First-principles data

Q: What does HSE06 on r2SCAN geometries give for R3m InGaZnO4 with 11.1% of the Zn atoms replaced by Ti (1.4×10²¹ cm⁻³) (crystal with Ga and Zn in separate layers, periodic array of neutral dopants, at the undoped r2SCAN lattice, no spin-orbit coupling) (remark: not checked against measurements)?
A: The mean energy of the lowest majority-spin Ti d level in the conduction band (above the valence band edge) is 3.30 eV, the bottom of the lowest majority-spin Ti d level in the conduction band (above the valence band edge) is 3.29 eV, the top of the lowest majority-spin Ti d level in the conduction band (above the valence band edge) is 3.31 eV, the filling of the lowest majority-spin Ti d level in the conduction band is 100 % and the share on Ti of the lowest majority-spin Ti d level in the conduction band is 84 %.

Q: What does HSE06 on r2SCAN geometries give for ZnO (P63mc) with Ti on 6.25% of the Zn sites (2.6×10²¹ cm⁻³) (periodic array of neutral dopants, at the undoped r2SCAN lattice, no spin-orbit coupling) (remark: not checked against measurements)?
A: The mean energy of the lowest majority-spin Ti d level in the conduction band (above the valence band edge) is 3.11 eV, the bottom of the lowest majority-spin Ti d level in the conduction band (above the valence band edge) is 3.03 eV, the top of the lowest majority-spin Ti d level in the conduction band (above the valence band edge) is 3.12 eV, the filling of the lowest majority-spin Ti d level in the conduction band is 100 % and the share on Ti of the lowest majority-spin Ti d level in the conduction band is 85 %.